Simulation summary

1. Ba3TeSe2 in Immm, #71: r²SCAN+rVV10 elastic shear modulus 21.6 GPa, elastic modulus (E) 54.3 GPa, Poisson's ratio 0.26, density 5.02 g cm⁻³, bulk modulus (K) 37.3 GPa, universal anisotropy index A^U 1.2
2. AgBSe2 in Cc, #9: DFT-r2SCAN elastic shear modulus 11.4 GPa, elastic modulus (E) 29.8 GPa, Poisson's ratio 0.31, density 4.93 g cm⁻³, bulk modulus (K) 14.1 GPa, universal anisotropy index A^U 12
3. CaYGa3 in Cmcm, #63: DFT-r2SCAN elastic shear modulus 44.8 GPa, elastic modulus (E) 107 GPa, Poisson's ratio 0.20, density 4.92 g cm⁻³, bulk modulus (K) 57.6 GPa, universal anisotropy index A^U 0.23
4. LaCo2Zn3 in Pmma, #51: DFT-r2SCAN elastic shear modulus 44.3 GPa, elastic modulus (E) 114 GPa, Poisson's ratio 0.28, density 7.57 g cm⁻³, bulk modulus (K) 86.4 GPa, universal anisotropy index A^U 0.07
5. ZrCuGaGe in P4/nmm, #129: DFT-r2SCAN elastic shear modulus 70.0 GPa, elastic modulus (E) 175 GPa, Poisson's ratio 0.25, density 7.46 g cm⁻³, bulk modulus (K) 116 GPa, universal anisotropy index A^U 0.35
6. MgFeRh2C in P4/mmm, #123: DFT-r2SCAN elastic shear modulus 84.7 GPa, elastic modulus (E) 221 GPa, Poisson's ratio 0.31, density 7.78 g cm⁻³, bulk modulus (K) 188 GPa, universal anisotropy index A^U 0.53
7. RhIr2Pt2 in C2/m, #12: DFT-r2SCAN elastic shear modulus 155 GPa, elastic modulus (E) 401 GPa, Poisson's ratio 0.29, density 20.1 g cm⁻³, bulk modulus (K) 316 GPa, universal anisotropy index A^U 0.20
8. ZrPt6Zn5 in Cmmm, #65: DFT-r2SCAN elastic shear modulus 69.4 GPa, elastic modulus (E) 186 GPa, Poisson's ratio 0.34, density 14.8 g cm⁻³, bulk modulus (K) 193 GPa, universal anisotropy index A^U 0.45
9. TiPd3Zn2 in P4/mmm, #123: DFT-r2SCAN elastic shear modulus 61.9 GPa, elastic modulus (E) 165 GPa, Poisson's ratio 0.33, density 9.55 g cm⁻³, bulk modulus (K) 164 GPa, universal anisotropy index A^U 0.91
10. C4H4Li2O6 in P21/c: r²SCAN+rVV10 elastic shear modulus 19.7 GPa, elastic modulus (E) 50.0 GPa, Poisson's ratio 0.27, density 1.91 g cm⁻³, bulk modulus (K) 31.8 GPa, universal anisotropy index A^U 2.7
11. Pd(BF4)2 in C2/m: r²SCAN+rVV10 elastic shear modulus 10.5 GPa, elastic modulus (E) 27.5 GPa, Poisson's ratio 0.31, density 3.67 g cm⁻³, bulk modulus (K) 15.1 GPa, universal anisotropy index A^U 9.1
12. Ti2Ni2Zn in P4/mbm, #127: DFT-r2SCAN elastic shear modulus 60.9 GPa, elastic modulus (E) 162 GPa, Poisson's ratio 0.33, density 6.81 g cm⁻³, bulk modulus (K) 156 GPa, universal anisotropy index A^U 0.19
13. Na5Fe3F14 in P21/c, #14: r²SCAN+U elastic shear modulus 25.7 GPa, elastic modulus (E) 64.3 GPa, Poisson's ratio 0.25, density 3.27 g cm⁻³, bulk modulus (K) 42.8 GPa, universal anisotropy index A^U 0.39 [expt.: Na5Fe3F14 (high-temperature phase): density 3260 kg/m³]
14. La2FeSn4 in Amm2, #38: DFT-r2SCAN elastic shear modulus 35.0 GPa, elastic modulus (E) 87.7 GPa, Poisson's ratio 0.25, density 7.08 g cm⁻³, bulk modulus (K) 58.8 GPa, universal anisotropy index A^U 0.21
15. Sr3Ga3SbSi2O14 in P321, #150: DFT-r2SCAN elastic shear modulus 50.5 GPa, elastic modulus (E) 131 GPa, Poisson's ratio 0.30, density 4.79 g cm⁻³, bulk modulus (K) 110 GPa, universal anisotropy index A^U 0.13
16. Bi2CuF12 in P-1, #2: r²SCAN+rVV10 elastic shear modulus 17.5 GPa, elastic modulus (E) 43.8 GPa, Poisson's ratio 0.25, density 5.93 g cm⁻³, bulk modulus (K) 28.2 GPa, universal anisotropy index A^U 0.90